Calculations on F on O's site next to Y on Hf's site in monoclinic HfO2 (P21/c) (charge -1, spin 1/2, on the O site with 3 Hf at a mean 2.08 Å, about C1 symmetry, nucleus: F with 2 Hf at 2.16 to 2.22 Å, 1 Y at 2.24 Å and 1 O at 2.47 Å, part of the defect, 2.16 Å from the atom with the most spin) with HSE06 (remark: in a test radical the isotropic part was over 25% off the all-electron value) yield a principal value of A(¹⁹F) with the smallest magnitude of 5.87 MHz, a ¹⁹F principal hyperfine coupling constant (intermediate in magnitude) of 7.00 MHz, a largest-magnitude principal value of the ¹⁹F hyperfine tensor of 24.6 MHz and a core-electron contribution A1c to the ¹⁹F Fermi contact term of -2.23 MHz.
With r2SCAN ΔSCF on r2SCAN+rVV10 geometries, we obtain for an F atom (bonded to W, and to Co of the surface; F-W 1.94 Å, F-surface Co 2.14 Å; one of 2 alike) of intact adsorbed WF6 on Co(0001) (clean surface) (surface coverage 1.19 nm⁻²) (remark: its lab check passed, but had no case like this; partly dissociated, with a bond stretched by over 18%) a F 1s core-level binding energy relative to EF (calibrated against one experimental peak) of 684.30 eV.
With binary-encounter-Bethe (BEB) theory on G0W0 levels//ωB97X-D3(BJ), we obtain for gaseous Hdmpd (name: 2,4-dimethyl-1,3-pentadiene) (remark: not checked against measurements) a total electron-impact ionization cross section at 70 eV of 19.2 Å², a total electron-impact ionization cross section at 100 eV of 18.6 Å², a total electron-impact ionization cross section at 200 eV of 14.5 Å², a total electron-impact ionization cross section at 500 eV of 8.43 Å² and a total electron-impact ionization cross section at 1000 eV of 5.09 Å².
With RPBE//r2SCAN+rVV10, we obtain for the reaction HBr(g) → Br(surface) + 1/2 H2(g) on asymmetric-dimer Si0.5Ge0.5(100)-p(2×2) dosed from the pristine state to 9.8 adsorbed Br per nm² (1.23 nm² surface cell) (remark: r2SCAN+rVV10 missed its lab check on metals; a rebuilt layer, which a real surface needn't reach; one random arrangement of the alloy) a mean ΔE_rxn from zero up to this coverage of -0.80 eV.
With r2SCAN, we obtain for the Si-Cu pair (Si_Zn–Cu_Zn) in B4 ZnO (charge +1, C1 symmetry, local vibrational mode: the 4th highest of 6, mostly of atoms other than the defect's Si) a proportion of the vibrational mode's kinetic energy carried by an O neighbour 1.67 Å away from the Si of the defect (greatest share of 3 such neighbours) of 0.31, a mode kinetic energy fraction on O at 1.67 Å from the defect Si atom (2nd highest value among 3 such neighbors) of 0.29, a mode kinetic energy fraction on O at 1.67 Å from the defect Si atom (3rd highest value among 3 such neighbors) of 0.25, a fractional contribution to the kinetic energy of the mode from one oxygen atom located 1.63 Å from the defect silicon of 0.11 and a kinetic energy distribution (KED) fraction for the Si atom in the defect of 0.04.
With r2SCAN, we obtain for an O atom (bonded to 4 In; 3.65 Å from the defect) at interstitial H (charge +1; as a hydroxyl; nearest metals In at 2.4 Å, In at 2.6 Å, Ga at 2.8 Å, In at 2.8 Å and In at 3.0 Å) in a-InGaO (In:Ga = 3:1) (remark: not checked against measurements; a learned potential made the glass; includes a lasting rearrangement of the glass; without the cell's charged background, about 0.2 eV higher per unit of positive charge; with the core hole its sign may differ) an initial-state contribution to the O 1s binding energy shift from the average over O atoms in the defect-free film of 0.19 eV and an initial-state O 1s core-level binding energy shift relative to the same atom in the defect-free structure of 0.06 eV.
Calculations on the gas-phase dissociation Fe(cod) → Fe + cod (cod: 1,5-cyclooctadiene) with r2SCAN-D4//ωB97X-D3(BJ) (remark: not checked against measurements) yield a BDE at 0 K of 1.91 eV.
Calculations on the reaction AlH2(N(CH3)2)* → AlH2* + N(CH3)2* on Al/Cu-terminated θ-CuAl2(101) with optB88-vdW//rev-vdW-DF2 (remark: the same calculation in rev-vdW-DF2 missed its lab check) yield an Ea from the adsorbed reactant of 0.73 eV and an apparent activation barrier, referenced to the gas-phase reactant of -1.28 eV.
With rev-vdW-DF2//r2SCAN+rVV10, we obtain for O2 on GaN(10-10) with each top-layer Ga capped by one F and each top-layer N by one H (molecular adsorbate, areal density 1.01 nm⁻²) (remark: not checked against measurements; at best metastable, as a reacted form is lower in r2SCAN+rVV10) an energy of adsorption, negative when adsorption is favorable of -0.14 eV.
With HSE06-D3(BJ) on r2SCAN+rVV10 geometries, we obtain for one O atom on free-standing graphene with a four-atom hole (one C and its three neighbours) (remark: barely checked against measurements; a lower site may be missing) a binding energy Eb at the lowest-energy site (with respect to the isolated atom, positive for binding) of 7.45 eV, a deepest-site binding energy relative to ½ O2 (negative if favourable) of -4.77 eV and a ΔE vs a pristine-sheet adatom (deepest site) of -5.85 eV.
With RPBE, we obtain for a single Zr adatom on Pt(100) (remark: the same calculation in r2SCAN+rVV10 missed its lab check on barriers) an adatom migration barrier for hopping in the most favourable direction of 1.354 eV and an adatom–surface atom exchange barrier, Eex of 0.465 eV.
Calculations on Co on the La site in hexagonal La2O3 (charge +1, spin 5/2, about C3v symmetry, nucleus: La with 7 O at 2.36 to 2.67 Å, 3.99 Å from the atom with the most spin, mean of 6 alike) with r2SCAN on HSE06 geometries yield an integrated spin magnetization in the atom's Voronoi volume of 0.005 electrons.
With PBEsol + non-self-consistent spin-orbit coupling on rescaled r2SCAN geometries, we obtain for a substrate-free layer, 1.22 nm thick, parallel to the (100) plane of PtAl intermetallic (P213) (film of 10 atomic layers, two mixed Al/Pt surfaces cut 0.92 Å above the underlying Al/Pt layer, top surface covered with an ordered fluorine adlayer of 4.2 atoms nm⁻²) an electronic density of states D(EF) per atom of the conducting material of 0.240 states/(eV atom).
Calculations on the band of the antisymmetric Si-O stretch of OH bonded to Si (one mode per cell) at the reacting site before the step Si-O-H* + HfCl4 → Si-O-HfCl3* + HCl (earlier: SiCl4 binds at O-H and loses Cl as HCl, then H2O replaces the grafted group's Cl with OH, releasing HCl (three times)) on hydroxylated α-cristobalite SiO2(101) (single silanols, 4.9 OH/nm²) (cell area 1.6 nm²) with rev-vdW-DF2 (remark: such values missed their lab check in r2SCAN+rVV10) yield a vibrational frequency in the harmonic approximation of 951 cm⁻¹.
With r2SCAN ΔSCF, we obtain for the Ca-C pair (Ca_Zr–C_O) in monoclinic ZrO2 (P21/c) (charge -2, on the O site with 3 Zr at 2.05 to 2.16 Å, atom: C with 1 O at 1.54 Å and 3 Zr at 2.18 to 2.38 Å, part of the defect) (remark: such values missed their lab check) an initial-state component of the C 1s XPS chemical shift, referenced to the carbon interstitial in the +4 charge state of -8.38 eV.
With G0W0@ωB97X-D3(BJ)//ωB97X-D3(BJ), we obtain for gaseous InMe3(PMe3) (name: trimethyl(trimethylphosphine)indium) (remark: not checked against measurements) an electron binding energy of occupied level 14, numbered downward from the highest with degenerate levels taken together of 22.5 eV, an electron binding energy of occupied level 15, numbered downward from the highest with degenerate levels taken together of 23.2 eV and an electron binding energy of occupied level 16, numbered downward from the highest with degenerate levels taken together of 24.9 eV.